Sc3CSe2 in C2/m; DFT-r2SCAN; bulk modulus 106 GPa
Ti2O9P2 in P-1, #2; DFT-r2SCAN; bulk modulus 28 GPa